| formula | functional | remark | result |
|---|---|---|---|
| Fm-3m ScSb(100) on I4/mmm WSi2(001) | r2SCAN+rVV10 | - | interface separation energy 1.56 J/m^2; minimum interfacial distance 2.52 Å; contact potential difference (CPD) -0.313 eV |
| LaOF(100) (P4/nmm) deposited on CuGaSe2(110) (I-42d) | r2SCAN+rVV10 | - | interface separation energy 1.21 J/m^2; minimum interfacial distance 1.87 Å; interface dipole potential step ΔV -2.77 eV |
| RbLaO2(10-14) (R-3m) deposited on Bi2S3(100) (Pnma) | r2SCAN+rVV10 | - | interface separation energy 0.480 J/m^2; minimum interfacial distance 2.17 Å; interface dipole potential step ΔV -1.85 eV |
| PtSn2(110) (Fm-3m) deposited on HfO2(100) (P4_2/nmc) | r2SCAN+rVV10 | this method failed a lab check: work of separation | interface separation energy 0.880 J/m^2 |
| Pm-3m HoRh(110) on I41/amd Mg2NF(101) | r2SCAN+rVV10 | this method failed a lab check: work of separation | interface separation energy 1.15 J/m^2 |
| PtAs2(100) (Pa-3) deposited on Si(100) (Fd-3m) | r2SCAN+rVV10 | - | interface separation energy 2.20 J/m^2; minimum interfacial distance 2.33 Å; interface dipole potential step ΔV 0.111 eV |
| GaSe(0001) (P-6m2) deposited on GeSe(100) (Pnma) | r2SCAN+rVV10 | - | interface separation energy 0.287 J/m^2; minimum interfacial distance 3.46 Å; interface dipole potential step ΔV -0.0979 eV |
| Pnma SnSe(100) on Fd-3m Ge(111) | r2SCAN+rVV10 | - | interface separation energy 0.849 J/m^2; minimum interfacial distance 2.47 Å; interface dipole potential step ΔV -0.965 eV |
| interface between TiAl(101) and TiAl-terminated antiperovskite-type Ti3AlC(001) | r2SCAN+rVV10 | - | work of interfacial separation per unit area 2.97 J/m^2; adhesion energy W_ad (capped at twice the metal's surface energy) 2.97 J/m^2; angle of contact 63.1 °; separation between the metal and substrate slabs 2.30 Å |
| K2Se(110) (Fm-3m) deposited on Ge(110) (Fd-3m), fit 3 | r2SCAN+rVV10 | - | interface separation energy 0.706 J/m^2; minimum interfacial distance 2.48 Å; interface dipole potential step ΔV -2.42 eV |
| ZrSi2(001) (Cmcm) deposited on Ca2Ge(001) (Pnma) | r2SCAN+rVV10 | this method failed a lab check: work of separation | interface separation energy 1.38 J/m^2 |
| Cu2O(110) (Pn-3m) deposited on BaSnO3(110) (Pm-3m) | r2SCAN+rVV10 | - | interface separation energy 1.64 J/m^2; minimum interfacial distance 1.83 Å; interface dipole potential step ΔV -0.488 eV |
| Cd(0001) on Ta2C(0001) (anti-CdI2 structure) | r2SCAN+rVV10 | - | work of interfacial separation per unit area 2.78 J/m^2; adhesion energy W_ad (capped at twice the metal's surface energy) 0.919 J/m^2; angle of contact 0 °; separation between the metal and substrate slabs 2.44 Å |
| Pnma NdRhO3(011) on P42/mnm TiO2(100) | r2SCAN+rVV10 | - | interface separation energy 1.43 J/m^2; minimum interfacial distance 1.75 Å; interface dipole potential step ΔV -0.499 eV |
| Fm-3m DyH2(111) on Fm-3m TiC(100) | r2SCAN+rVV10 | - | interface separation energy 2.14 J/m^2; minimum interfacial distance 1.97 Å; contact potential difference (CPD) -1.60 eV |
| Au(111) (Fm-3m) deposited on Ti2GaC(0001) (P6_3/mmc) | r2SCAN+rVV10 | - | interface separation energy 4.35 J/m^2; minimum interfacial distance 2.62 Å; contact potential difference (CPD) 0.393 eV |
| Fm-3m Pt(100) on Fm-3m PaAs(100) | r2SCAN+rVV10 | - | interface separation energy 4.33 J/m^2; minimum interfacial distance 2.53 Å; contact potential difference (CPD) 2.44 eV |
| TiO2(100) (P4_2/mnm) deposited on BeTe(100) (F-43m) | r2SCAN+rVV10 | - | interface separation energy 0.824 J/m^2; minimum interfacial distance 1.50 Å; interface dipole potential step ΔV -0.298 eV |
| CaTiO3(100) (Pnma) deposited on LiAlGe(110) (F-43m) | r2SCAN+rVV10 | - | interface separation energy 1.21 J/m^2; minimum interfacial distance 1.78 Å; interface dipole potential step ΔV -0.138 eV |
| CoSi(110) (P2_13) deposited on Ru2Si(010) (Pnma) | r2SCAN+rVV10 | - | interface separation energy 3.84 J/m^2; minimum interfacial distance 2.32 Å; contact potential difference (CPD) 0.151 eV |
| ScAs(100) (Fm-3m) deposited on NiB(111) (Cmcm), fit 3 | r2SCAN+rVV10 | - | interface separation energy 1.83 J/m^2; minimum interfacial distance 2.15 Å; contact potential difference (CPD) -1.04 eV |
| Ni3Se2(01-12) (R32) deposited on InTaO4(110) (P2/c) | r2SCAN+rVV10 | this method failed a lab check: work of separation | interface separation energy 0.630 J/m^2 |
| PbTiO3(100) (P4mm) deposited on InGaZnO4(11-20) (R3m) | r2SCAN+rVV10 | - | interface separation energy 1.83 J/m^2; minimum interfacial distance 1.98 Å; interface dipole potential step ΔV -0.180 eV |
| Ta(100) (Im-3m) deposited on LaOCl(001) (P4/nmm), fit 2 | r2SCAN+rVV10 | this method failed a lab check: work of separation | interface separation energy 0.693 J/m^2 |